First-principles data

r²SCAN gives Re3Ga on amorphous HfO2 (remark: a learned potential made the glass; this method failed a lab check: effective work function on HfO₂) an effective work function of 3.976 eV. r²SCAN gives Pd3Ti on amorphous ZrO2 (remark: a learned potential made the glass; this method failed a lab check: effective work function on HfO₂) an effective work function of 4.232 eV. r²SCAN predicts that Tc3Ta/a-SiO2 (remark: a learned potential made the glass) has an effective work function of 4.125 eV and a work function of the parted electrode of 4.193 eV. r²SCAN gives crystalline RuZn/a-HfO2 (remark: a learned potential made the glass; this method failed its lab check) an effective work function of 4.411 eV. r²SCAN predicts that largely disordered Zr3Ir/a-Al2O3, with 4.5 O/nm² at the interface (remark: a learned potential made the glass; this method failed its lab check) has an effective work function of 3.535 eV. r²SCAN predicts that largely disordered Hf3Pt/a-ZrO2 (remark: a learned potential made the glass; this method failed its lab check) has an effective work function of 3.747 eV. r²SCAN predicts that crystalline AgIr/a-HfSiO4, with 2 O/nm² at the interface (remark: a learned potential made the glass; this method failed its lab check) has an effective work function of 5.637 eV. r²SCAN gives crystalline AlNb/a-Al2O3, with 4.5 O/nm² at the interface (remark: a learned potential made the glass; this method failed its lab check) an effective work function of 3.911 eV. r²SCAN gives Ta3Hf/a-SiO2 (remark: a learned potential made the glass) an effective work function of 3.853 eV, a work function of the parted electrode of 3.558 eV and a unrelaxed work of separation of 3.076 J/m². r²SCAN gives largely disordered Cd3Pd/a-HfO2, with 2 O/nm² at the interface (remark: a learned potential made the glass; this method failed its lab check) an effective work function of 4.666 eV. r²SCAN gives largely disordered NiTa on amorphous Al2O3 with 2 O/nm² between them (remark: a learned potential made the glass; this method failed its lab check) an effective work function of 3.831 eV. r²SCAN predicts that crystalline HfTi/a-Al2O3, with 7 O/nm² at the interface (remark: a learned potential made the glass; this method failed its lab check) has an effective work function of 3.214 eV. r²SCAN gives crystalline Ag/a-HfO2, with 7 O/nm² at the interface (remark: a learned potential made the glass; this method failed its lab check) an effective work function of 6.389 eV. r²SCAN predicts that Co3Os/a-SiO2 (remark: a learned potential made the glass) has an effective work function of 4.273 eV, a work function of the parted electrode of 4.474 eV and a unrelaxed work of separation of 0.909 J/m². r²SCAN gives crystalline TaWN2 on amorphous ZrO2 (remark: a learned potential made the glass; this method failed its lab check) an effective work function of 4.454 eV. r²SCAN predicts that crystalline Zr3MoC4/a-HfSiO4 (remark: a learned potential made the glass; this method failed its lab check) has an effective work function of 4.199 eV. r²SCAN gives Ta3Ni on amorphous HfSiO4 (remark: a learned potential made the glass; this method failed a lab check: effective work function on HfO₂) an effective work function of 4.271 eV. r²SCAN predicts that crystalline AuNi/a-HfO2, with 7 O/nm² at the interface (remark: a learned potential made the glass; this method failed its lab check) has an effective work function of 6.237 eV. r²SCAN predicts that crystalline Cr on amorphous HfSiO4 with 7 O/nm² between them (remark: a learned potential made the glass; this method failed its lab check) has an effective work function of 4.897 eV. r²SCAN predicts that crystalline Ta3TiN4 on amorphous ZrO2 with 7 O/nm² between them (remark: a learned potential made the glass; this method failed its lab check) has an effective work function of 4.905 eV. r²SCAN predicts that Pd3Os on amorphous HfO2 (remark: a learned potential made the glass; this method failed a lab check: effective work function on HfO₂) has an effective work function of 4.782 eV. r²SCAN predicts that PdW on amorphous Al2O3 (remark: a learned potential made the glass; this method failed a lab check: effective work function on HfO₂) has an effective work function of 4.548 eV. r²SCAN predicts that Ti3Ta on amorphous ZrO2 (remark: a learned potential made the glass; this method failed a lab check: effective work function on HfO₂) has an effective work function of 3.768 eV. r²SCAN gives crystalline Sc/a-Al2O3 (remark: a learned potential made the glass; this method failed its lab check) an effective work function of 3.301 eV. r²SCAN gives crystalline Mo3TaC4/a-HfSiO4, with 4.5 O/nm² at the interface (remark: a learned potential made the glass; this method failed its lab check) an effective work function of 4.648 eV. r²SCAN predicts that crystalline Mo3Ta on amorphous ZrO2 with 2 O/nm² between them (remark: a learned potential made the glass; this method failed its lab check) has an effective work function of 3.889 eV. r²SCAN gives largely disordered IrSc/a-HfSiO4, with 4.5 O/nm² at the interface (remark: a learned potential made the glass; this method failed its lab check) an effective work function of 4.039 eV. r²SCAN gives crystalline VZrN2/a-Al2O3, with 7 O/nm² at the interface (remark: a learned potential made the glass; this method failed its lab check) an effective work function of 5.661 eV. r²SCAN predicts that crystalline Au3Ir/a-Al2O3, with 2 O/nm² at the interface (remark: a learned potential made the glass; this method failed its lab check) has an effective work function of 6.008 eV. r²SCAN gives Mg3Be/a-HfSiO4 (remark: a learned potential made the glass; this method failed a lab check: effective work function on HfO₂) an effective work function of 3.722 eV. r²SCAN predicts that Nb3Ni/a-SiO2 (remark: a learned potential made the glass) has an effective work function of 3.981 eV and a work function of the parted electrode of 4.058 eV. r²SCAN gives Y3Pd/a-Al2O3 (remark: a learned potential made the glass; this method failed a lab check: effective work function on HfO₂) an effective work function of 3.444 eV.